Calculated properties

low-density amorphous InGaZnO4 (5.53 g/cm³), In atom (neighbours O at 2.09, 2.10, 2.23 and 2.31 Å; nearest metal In at 3.10 Å; 1.72 Å from the defect) with the most spin in its sphere at an O vacancy holding one H (charge 0; as H on metal; the missing O was bonded to 2 In and 1 Ga; nearest metals In at 1.7 Å, In at 2.1 Å, Ga at 2.9 Å, Zn at 3.0 Å and Ga at 3.1 Å)
functional: DFT-r2SCAN
remark: a learned potential made the glass; it may ionize in a larger cell; this form is never the stable one in HSE06
s-like net spin within the atom's PAW radius: 0.140 electrons
np↑ − np↓ within the atomic PAW sphere: 0.087 electrons
spin-up minus spin-down d occupation in the atom's PAW sphere: 0.005 electrons

HfO2 in Pca21, Sr on Hf's site next to Y on Hf's site, in its lowest form at each charge
functional: DFT-HSE06
remark: the pair may not be bound; not checked against measurements
relaxation volume for q = -3, EF at the VBM: 23.4 Å^3
relaxation volume of the defect with charge -3, electron chemical potential at the CBM: 19.2 Å^3
dE_f/dε_∥ ((001) biaxial strain, tension positive, charge state -3, EF = E_VBM): -414 meV/%
strain derivative of the defect formation energy under uniaxial tension along [100], charge state -3, Fermi level at the VBM: -59 meV/%

C–C bond cleavage in C2* to give 2 C* on Ir(100)
functional: r²SCAN+rVV10//rev-vdW-DF2
remark: not checked against measurements
reaction energy E_rxn, non-interacting separate adsorbates: -1.40 eV

Ta-substituted BaZrO3 perovskite (2 Ta replacing Zr, 1 Ba vacancy, 8-f.u. cell), lowest arrangement found, stress-free, space group R-3m
functional: DD-PBE0 on r²SCAN+rVV10 geometries
remark: not checked against measurements
calculated band gap Eg: 4.81 eV

beta-Ga2O3 in C2/m, iridium atom occupying a gallium lattice site, charge 0, on the Ga site with 6 O at 1.94 to 2.07 Å
functional: DFT-r2SCAN
remark: such values missed their lab check
initial-state O 1s BE shift vs. pristine bulk (one atom at 2.0 Å from the defect center, lower-valued of 2 distinct environments there): 0.01 eV
O 1s BE(defective) − BE(pristine), initial state only, single atom, higher-valued of 2 kinds of site at 2.0 Å from the defect centre: 0.38 eV
average initial-state O 1s core-level shift (CLS, binding-energy scale) from pristine bulk for 2 atoms in the shell 2.1 Å from the defect center, lower in value of the shell's 2 environments: 0.19 eV
mean O 1s BE shift vs. defect-free bulk in the initial-state approximation (2 atoms 2.1 Å from the defect centre, higher-valued of 2 groups at this distance): 0.39 eV
O 1s XPS binding energy shift from the pristine host (initial-state approximation, one atom 3.4 Å away from the defect center): 0.10 eV

unfunctionalized AlN(10-10), ordered monolayer of the thiol C11H24S (R-SH → RS* + H*, R = undecyl, H* on a surface anion)
functional: optB88-vdW on rev-vdW-DF2 geometries
remark: this kind of calculation missed its lab check
grafting density giving the lowest per-molecule energy (of 2.59, 3.24 and 4.32): 3.24 molecules/nm²

gas-phase dissociative electron attachment e⁻ + LaCp2(SiH3) → LaCp(SiH3) + Cp⁻
functional: ωB97M-V//ωB97X-D3(BJ)
remark: not checked against measurements
thermodynamic energy threshold E_thr at 0 K: 2.77 eV

a shorted capacitor of polar (Pca21) Hf0.5Zr0.5O2 (001) on Ti-ended TiN(111) and under RuAl(110), 8 cation planes thick, ordered alloy, rock-salt TiN and CsCl-type RuAl strained to fit the film, abrupt single-domain model, polarization counted from cubic fluorite, polarized toward the top interface
functional: PBEsol on r²SCAN+rVV10 geometries
remark: the same calculation in HSE06 missed its lab check
n-type Schottky barrier with polarisation pointing away from the interface: 0.83 eV
conduction-band offset from the electrode Fermi level (P toward the interface): 1.60 eV
p-type SBH (polarization away from the interface): 3.24 eV
p-type SBH (polarization into the interface): 2.47 eV